## As2Se3 (space group C2/m, no. 12), ultrathin sheet, layer count 2
revTPSS results
EA: 4.43 eV

## ZrTiO4 (space group Pmn21), (100) surface, 5.8 Å film
DFT-PBEsol results
EA: 3.43 eV

## ordered InTe0.5Se0.5 (space group Cm, no. 8), ultrathin sheet, layer count 2
DFT (LDA) results
EA: 4.48 eV

## Al2GeSiO7 (space group Cm), (010) surface, 11.8 Å film
PBE0@PBE results
EA: 3.23 eV